Simulation summary

YMg$_5$Ir [Cmcm] by DFT (r2SCAN) => mean Bader basin volume V$_{Bader}$ of Y 17.8 Å3, mean Bader basin volume V$_{Bader}$ of Mg 16.6 Å3, mean Bader basin volume V$_{Bader}$ of Ir 51.3 Å3
Bi(SO4)(OH) [P21/c] by DFT (r2SCAN) => mean Bader basin volume V$_{Bader}$ of Bi 16.9 Å3, mean Bader basin volume V$_{Bader}$ of H 2.1 Å3, mean Bader basin volume V$_{Bader}$ of S 3.4 Å3, mean Bader basin volume V$_{Bader}$ of O 14.1 Å3
Ti$_2$Ni$_3$In$_2$ [R$\bar{3}$m] by DFT (r2SCAN) => mean Bader basin volume V$_{Bader}$ of Ti 10.4 Å3, mean Bader basin volume V$_{Bader}$ of Ni 15.7 Å3, mean Bader basin volume V$_{Bader}$ of In 20.9 Å3
Ba$_4$RhIn [C2/c] by DFT (r2SCAN) => mean Bader basin volume V$_{Bader}$ of Ba 35.8 Å3, mean Bader basin volume V$_{Bader}$ of Rh 33.1 Å3, mean Bader basin volume V$_{Bader}$ of In 64.1 Å3
C12H8AgN2O4 [P2_1/c] by r2SCAN+rVV10 => mean Bader basin volume V$_{Bader}$ of Ag 16.8 Å3, mean Bader basin volume V$_{Bader}$ of C 9.3 Å3, mean Bader basin volume V$_{Bader}$ of O 16.6 Å3, mean Bader basin volume V$_{Bader}$ of N 13.0 Å3, mean Bader basin volume V$_{Bader}$ of H 5.6 Å3
anhydrite (calcium sulfate) [Cmcm] by DFT (r2SCAN) => mean Bader basin volume V$_{Bader}$ of Ca 11.8 Å3, mean Bader basin volume V$_{Bader}$ of S 3.3 Å3, mean Bader basin volume V$_{Bader}$ of O 15.3 Å3
Pt9AgIn2 [P4/mmm] by DFT (r2SCAN) => mean Bader basin volume V$_{Bader}$ of Pt 17.0 Å3, mean Bader basin volume V$_{Bader}$ of Ag 13.5 Å3, mean Bader basin volume V$_{Bader}$ of In 12.6 Å3
NH$_4$AgMoS$_4$ [I$\bar{4}$] by r2SCAN+rVV10 => mean Bader basin volume V$_{Bader}$ of Ag 20.7 Å3, mean Bader basin volume V$_{Bader}$ of Mo 13.8 Å3, mean Bader basin volume V$_{Bader}$ of N 15.8 Å3, mean Bader basin volume V$_{Bader}$ of H 3.1 Å3, mean Bader basin volume V$_{Bader}$ of S 29.3 Å3
Ti$_4$C$_3$ [C2/m] by DFT (r2SCAN) => mean Bader basin volume V$_{Bader}$ of Ti 9.9 Å3, mean Bader basin volume V$_{Bader}$ of C 13.6 Å3
Li$_2$YReN$_4$ [C2] by DFT (r2SCAN) => mean Bader basin volume V$_{Bader}$ of Li 3.5 Å3, mean Bader basin volume V$_{Bader}$ of Y 14.5 Å3, mean Bader basin volume V$_{Bader}$ of Re 12.6 Å3, mean Bader basin volume V$_{Bader}$ of N 19.7 Å3
LiNdP$_4$N$_8$ [Pnma] by DFT (r2SCAN) => mean Bader basin volume V$_{Bader}$ of Li 3.0 Å3, mean Bader basin volume V$_{Bader}$ of Nd 17.2 Å3, mean Bader basin volume V$_{Bader}$ of P 3.4 Å3, mean Bader basin volume V$_{Bader}$ of N 15.5 Å3
HfIn [P2/m] by DFT (r2SCAN) => mean Bader basin volume V$_{Bader}$ of Hf 18.8 Å3, mean Bader basin volume V$_{Bader}$ of In 24.1 Å3